According to r2SCAN+rVV10, In₃BO₃ [P6₃/m] has a volume of 16 Å³/atom.

According to r2SCAN meta-GGA, Fe₃Ga₂ [R-3m] has a volume of 14 Å³/atom.

According to r2SCAN meta-GGA, CsAuSi [P6₃/mmc] has a net moment of 0.0 μB/atom.

According to r2SCAN+rVV10, LiSrP [P6₃/mmc] has a lowest optical vibration at Γ of 95 cm⁻¹, a highest vibration at Γ, with the longitudinal shift of 452 cm⁻¹ and a mean frequency of the polar vibrations of 149 cm⁻¹.

At the r2SCAN meta-GGA level, the (0001) surface of SrSnTeO6 [P312] shows a surface energy of 0.9 J/m2.

According to r2SCAN meta-GGA, the (10-13) surface plane of Ti₃NbN₄ [P6₃/mmc] has a surface energy of 2.2 J/m2.

In experiments on MnSiO3 (rhodonite, P-1), the formation enthalpy is -1320.9 kJ/mol (298.15 K). At the r2SCAN+U level, pyroxmangite (MnSiO₃) shows an energy of formation of -2.7 eV/atom.

At the r2SCANh level, BeZnP₄ [P2₁2₁2₁] shows an energy of formation of -0.3 eV/atom.

According to r2SCAN meta-GGA, MgHf₃CN₃ [Pm-3m] has a width of the clear window above the lowest plasmon of 0.00 eV, a width of the hyperbolic range of photon energy of 0.00 eV, a chroma C* of 13, a lightness L* of 46, a redness a* of 8 and a yellowness b* of -9.

At the r2SCAN+rVV10 level, Ag₂NOF₇ [P1] shows an energy of formation of -1.0 eV/atom.

According to perturbation theory (r2SCAN), Cu₂CdSiTe₂Se₂ [Fmm2] has an electronic permittivity, as AMSET was given it of 9.8.

At the r2SCAN+rVV10 level, Cd₂AuInTe₄ [Pmn2₁] shows a bulk modulus of 46 GPa.

According to HSE06 hybrid DFT, Zn₃BeS₄ [P-43m] has a calculated least direct gap of 4.02 eV.

At the r2SCAN+D4 level, SeS [P3₂21] shows a net moment of 0.0 μB/atom.

At the r2SCAN+U level, the (100) surface of TlFeOF2 [P4/mmm] shows an ionization energy of 5.8 eV.

At the Meep, on r2SCAN with the gap of HSE06 level, VMoO₅F [P2₁] (gap: HSE06, wavelength: 248, period: 100, width: 30, height: 150) shows a wire-grid extinction ratio at 248 nm of 40.6 dB and a wire-grid transmittance at 248 nm of 39 %.

According to r2SCAN meta-GGA, Rb₂WO₃(TeO₃) [P-43m] has an energy of formation of -1.9 eV/atom.

At the r2SCAN meta-GGA level, Be₂PH [I-42d] shows a volume of 10 Å³/atom.

At the a learned potential, on a structure that the potential relaxed and DFT didn't level, Cu₆BeGe₂ [P-62m] shows a volume by a learned potential, on a structure that it relaxed and DFT didn't of 12.17 Å³ per atom, a formation energy by a learned potential, on a structure that it relaxed and DFT didn't of 0.039 eV per atom and an energy above rivals by a learned potential, on a structure that it relaxed and DFT didn't of 89 meV per atom.

At the Boltzmann equation in r2SCAN level, NaNbO₂ [P6₃/mmc] (temperature: 300) shows a mean lattice thermal conductivity at 300 K by the Boltzmann equation in r2SCAN of 30.94 W/(m K), a lattice thermal conductivity in r2SCAN at 300 K in the worst direction of 8.78 W/(m K), a ratio of the lattice thermal conductivity in r2SCAN at 300 K in the best direction to that in the worst of 4.8, a mean width of the phonons, as a share of their frequency, in r2SCAN at 300 K of 0.9 % and a share of the lattice thermal conductivity that is tunnelling between modes at 300 K by the Boltzmann equation in r2SCAN of 0.00 %.

At the Boltzmann equation in r2SCAN level, PbP₂N₄ [Ama2] (temperature: 300) shows a mean lattice thermal conductivity in r2SCAN at 300 K of 13.5 W/(m K), a mean width of the phonons, as a share of their frequency, in r2SCAN at 300 K of 1.0 % and a share of the lattice thermal conductivity that is tunnelling between modes at 300 K by the Boltzmann equation in r2SCAN of 2.52 %.

At the r2SCAN+U level, ordered NiTa₀.₂₅Nb₀.₇₅SbO₆ [P2] shows a shear modulus of 92 GPa and a Young's modulus of 239 GPa.

According to phonons at Γ and the response to a field (r2SCAN+rVV10), Ag₂ZnSiTe₄ [I-42m] (temperature: 600, bands: hse06, carriers: electrons, doping: 19) has a static permittivity, as AMSET was given it of 11.9 and a polar phonon's effective energy of 21 meV.

At the r2SCAN meta-GGA level, PbTa₂O₆ [Pnma] shows a shear modulus of 73 GPa and a Young's modulus of 186 GPa.

At the Boltzmann equation in r2SCAN level, GdLu₃O₆ [R3] (temperature: 300) (remark: without scattering by spins) shows a mean lattice thermal conductivity at 300 K by the Boltzmann equation in r2SCAN of 11.48 W/(m K), a lattice thermal conductivity in r2SCAN at 300 K in the worst direction of 10.8 W/(m K) and a ratio of the best direction's lattice thermal conductivity to the worst's at 300 K by the Boltzmann equation in r2SCAN of 1.10.

At the r2SCAN+D3 level, Mo₄BS₈Br₃ [P-6] shows a bulk modulus of 35 GPa.

At the r2SCAN meta-GGA level, Ca₈Mg₂NiPt [P-4m2] shows a mean ε2 of the transitions between bands from 800 to 2500 nm of 31.8, a mean absorption of a small sphere in water from 700 to 1350 nm of 6.0 μm² per μm³ and a mean absorption of a small sphere in water from 400 to 700 nm of 48.2 μm² per μm³.

At the r2SCAN+U level, Li₅CuO₃ [Imm2] shows a bulk modulus of 93 GPa.

At the r2SCAN+rVV10 level, the (100) surface of Bi4(O2)F10 [P-1] shows a surface energy of 0.5 J/m2.

According to r2SCAN with independent particles and HSE06's gap, where absorption reaches 1 per μm, ordered Cd₀.₅Zn₀.₅As₂ [F222] (remark: by direct transitions alone, 0.55 eV above the indirect gap) has a photon energy at which absorption reaches 1 per μm of 1.69 eV.

At the r2SCAN meta-GGA level, the (10-1) surface plane of Pd₃Si₂ [P2₁/m] shows a work function of 4.8 eV.

According to r2SCANh, La₂GaN₃ [C2/c] has an energy of formation of -1.3 eV/atom.